Simulation summary

r2SCAN+rVV10 predicts that chalcopyrite BeSiAs2 in #122 has a density ρ of 4.13 g/cm3, a ΔE vs. competing phases of -117 meV/atom and a cohesive energy (E_coh) of 4.00 eV/atom.

DFT (r2SCAN) predicts that Ni14Pd2Si16B in P1 (no spin) has a density ρ of 6.15 g/cm3, a cohesive energy (E_coh) of 5.06 eV/atom and an electronic DOS g(EF) of 0.317 per eV per atom.

r2SCAN+rVV10 gives the magnesium manganese telluride Mg3MnTe4 in #121 a density ρ of 4.03 g/cm3, a ΔE vs. competing phases of 14 meV/atom and a cohesive energy (E_coh) of 3.27 eV/atom.

r2SCAN+rVV10 predicts that Hg3ZnS4 in P-43m has a density ρ of 6.92 g/cm3, a ΔE vs. competing phases of 42 meV/atom and a cohesive energy (E_coh) of 2.41 eV/atom.

DFT (r2SCAN) predicts that ThCu2Ga2 intermetallic in #129 has a density ρ of 9.39 g/cm3, a ΔE vs. competing phases of -11 meV/atom, a cohesive energy (E_coh) of 4.36 eV/atom and an electronic DOS g(EF) of 0.39 per eV per atom.

DFT (r2SCAN) gives the copper phosphide Cu2P7 in #12 a density ρ of 3.57 g/cm3, a ΔE vs. competing phases of -23 meV/atom and a cohesive energy (E_coh) of 3.65 eV/atom.

r2SCAN+rVV10 gives Sc4AsTe3 in #65 a density ρ of 5.51 g/cm3, a ΔE vs. competing phases of 49 meV/atom, a cohesive energy (E_coh) of 4.85 eV/atom and an electronic DOS g(EF) of 0.53 per eV per atom.

DFT (r2SCAN) gives the strontium oxide SrO in #221 a density ρ of 5.76 g/cm3, a ΔE vs. competing phases of 381 meV/atom and a cohesive energy (E_coh) of 4.91 eV/atom. As measured, SrO (Fm-3m) has a cohesive energy of 5.19 eV per atom. As measured, SrO (cubic, Fm-3m) has a density of 5.1 g/cm³ (298 K).